{"compound": "Ta2Ag4AsPO12", "space_group": "P1", "method": "SevenNet-l3i5 (machine-learned potential)", "transverse sound velocity v_t of the polycrystalline aggregate [km/s]": 1.814, "Debye temperature from elastic wave velocities [K]": 246.6}
{"compound": "Mg2Ge4TeS2Se3", "space_group": "Cm", "method": "PBEsol", "transverse sound velocity v_t of the polycrystalline aggregate [km/s]": 2.539, "Debye temperature from elastic wave velocities [K]": 303.6}
{"compound": "Bi3LaSc4O12", "space_group": "P1", "method": "r2SCAN", "transverse sound velocity v_t of the polycrystalline aggregate [km/s]": 3.069, "Debye temperature from elastic wave velocities [K]": 424.2}
{"compound": "Al3CuPtRu", "space_group": "I4/mmm", "method": "PBEsol", "transverse sound velocity v_t of the polycrystalline aggregate [km/s]": 3.229, "Debye temperature from elastic wave velocities [K]": 451.8}
{"compound": "Y2SSe2", "space_group": "Immm", "method": "LDA", "transverse sound velocity v_t of the polycrystalline aggregate [km/s]": 2.421, "Debye temperature from elastic wave velocities [K]": 271.1}
{"compound": "Mn2CoFe3", "space_group": "P4/mmm", "method": "PBEsol", "remark": "doubtful", "transverse sound velocity v_t of the polycrystalline aggregate [km/s]": 4.054, "Debye temperature from elastic wave velocities [K]": 612.9}
{"compound": "WVNb", "space_group": "P-3m1", "method": "HISS", "remark": "doubtful: it relaxed to a cell whose proportions differ from the given one's by over 8%", "transverse sound velocity v_t of the polycrystalline aggregate [km/s]": 2.451, "Debye temperature from elastic wave velocities [K]": 329.3}
{"compound": "Au3CuBa8", "space_group": "C2/m", "method": "PET-MAD-S 1.6 (machine-learned potential)", "transverse sound velocity v_t of the polycrystalline aggregate [km/s]": 1.321, "Debye temperature from elastic wave velocities [K]": 126.9}
{"compound": "NaK2Br3", "space_group": "Immm", "method": "vdW-DF", "transverse sound velocity v_t of the polycrystalline aggregate [km/s]": 1.895, "Debye temperature from elastic wave velocities [K]": 192.6}
{"compound": "ordered TaSb0.25As1.75", "space_group": "P1", "method": "PET-MAD-S 1.6 (machine-learned potential)", "transverse sound velocity v_t of the polycrystalline aggregate [km/s]": 2.774, "Debye temperature from elastic wave velocities [K]": 344.4}
{"compound": "MgCd4SeTe4", "space_group": "Imm2", "method": "PBEsol", "transverse sound velocity v_t of the polycrystalline aggregate [km/s]": 1.603, "Debye temperature from elastic wave velocities [K]": 168.1}
{"compound": "InKRb2I3Br", "space_group": "Pm", "method": "PBEsol", "transverse sound velocity v_t of the polycrystalline aggregate [km/s]": 1.245, "Debye temperature from elastic wave velocities [K]": 118.3}
{"compound": "Rb3Cs3H3Br2Cl", "space_group": "Cm", "method": "PBEsol", "transverse sound velocity v_t of the polycrystalline aggregate [km/s]": 1.372, "Debye temperature from elastic wave velocities [K]": 138.8}
{"compound": "HgCdMg2S3Se", "space_group": "Pm", "method": "PBEsol", "transverse sound velocity v_t of the polycrystalline aggregate [km/s]": 1.885, "Debye temperature from elastic wave velocities [K]": 217.6}
{"compound": "ZnCd2MgS4", "space_group": "Pm", "method": "PBEsol", "transverse sound velocity v_t of the polycrystalline aggregate [km/s]": 2.225, "Debye temperature from elastic wave velocities [K]": 263.1}
{"compound": "Ta2NbV3", "space_group": "R-3m", "method": "PET-OMAD-S (machine-learned potential)", "transverse sound velocity v_t of the polycrystalline aggregate [km/s]": 1.996, "Debye temperature from elastic wave velocities [K]": 269.7}